[WC] MoHfGe (Pnma, orthorhombic) (remark: doubtful: it includes the strain energy of another functional's geometry): E_form = -0.6 eV/atom
[PBEsol] Sn2HfGeO8 (Cmmm, orthorhombic): E_form = -2.1 eV/atom
[r²SCAN] W2Fe3Si (P63/mmc) (remark: doubtful): E_form = -0.2 eV/atom
[WC] Hg3MgS3Se (R3m, rhombohedral) (remark: doubtful: it includes the strain energy of another functional's geometry): E_form = -0.6 eV/atom
[r²SCAN] SnAuSb (Pbca, orthorhombic): E_form = -0.1 eV/atom
[MACE-MPA-0 (machine-learned potential)] Ga3Al3Cu2La2 (C2, monoclinic): E_form = -0.6 eV/atom
[vdW-DF] AlInSrS4 (P4/nbm, tetragonal): E_form = -1.5 eV/atom
[HSE06] Nb4Hf5C6 (P1, triclinic) (remark: doubtful: it includes the strain energy of another functional's geometry): E_form = -0.8 eV/atom
[TM] Cd2BaLi2Ge2 (R-3m, rhombohedral) (remark: doubtful: it includes the strain energy of another functional's geometry): E_form = -0.4 eV/atom
[LDA] Hf6CN5 (C2/m, monoclinic) (remark: doubtful: it includes the strain energy of another functional's geometry): E_form = -2.0 eV/atom
[HSE06] MoPAs (C2/m, monoclinic) (remark: doubtful: it includes the strain energy of another functional's geometry): E_form = -0.5 eV/atom
[r2SCAN+rVV10] InSrBF6 (P1, triclinic), freestanding sheet, 1 monolayer: E_form = -3.1 eV/atom
[MACE-MPA-0 (machine-learned potential)] Ga4BAs3Sb2 (R3m, rhombohedral): E_form = -0.1 eV/atom
[r²SCAN] Al4P3As (P3m1): E_form = -0.7 eV/atom
[vdW-DF] ordered Ge0.8Si0.2 (C2/m, monoclinic) (remark: doubtful: it includes the strain energy of another functional's geometry): E_form = 0.1 eV/atom
[r2SCAN+rVV10] Ga2AlP3 (C222) (remark: doubtful: it includes the strain energy of another functional's geometry): E_form = -0.6 eV/atom
[HSE06] LaLuO2 (R-3m, rhombohedral) (remark: doubtful: it includes the strain energy of another functional's geometry): E_form = -2.9 eV/atom
[MACE-MPA-0 (machine-learned potential)] Ag3PSe4 (Pmn2_1, orthorhombic): E_form = -0.1 eV/atom
[SCAN+rVV10] ZrMo2O8 (P-3m1) (remark: doubtful: it relaxed to a cell whose proportions differ from the given one's by over 8%): E_form = -2.6 eV/atom
[AM05] NbVO4 (C2/m, monoclinic) (remark: doubtful: it includes the strain energy of another functional's geometry): E_form = -2.5 eV/atom
[r²SCAN] Ga7N3Sb3As (P1, triclinic): E_form = -0.1 eV/atom
[rev-vdW-DF2] Ni10As2Te3Se (Amm2): E_form = -0.2 eV/atom
[PBEsol] SnNb5 (Cmmm, orthorhombic): E_form = -0.1 eV/atom
[PBEsol] Al5CuCo2Ru2 (P4/mmm, tetragonal): E_form = -0.6 eV/atom
[HSE06] Ir5MoV4 (P4/mmm, tetragonal) (remark: doubtful: it includes the strain energy of another functional's geometry): E_form = -0.5 eV/atom
[PBEsol] Pb8Se3Te4S (Pm, monoclinic): E_form = -0.4 eV/atom
[SevenNet-0 (machine-learned potential)] Al2CaSrO5 (Cm, monoclinic): E_form = -3.0 eV/atom
[r²SCAN] Zn5Pd (Amm2, orthorhombic): E_form = -0.2 eV/atom
[TM] CrBr2 (P4_2/mnm, tetragonal) (remark: doubtful: it includes the strain energy of another functional's geometry): E_form = -0.8 eV/atom; vs observed: CrBr2 (monoclinic, C2/m): formation enthalpy = -302.1 kJ/mol (298 K)
[r²SCAN] CuGa2Te4 (I-42m): E_form = -0.3 eV/atom
[r²SCAN] Ir2Ti2SiGe (Pmn2_1, orthorhombic): E_form = -0.9 eV/atom
[PET-MAD-S 1.6+D3(BJ) (machine-learned potential)] Y3La5S8 (R-3m, rhombohedral): E_form = -2.5 eV/atom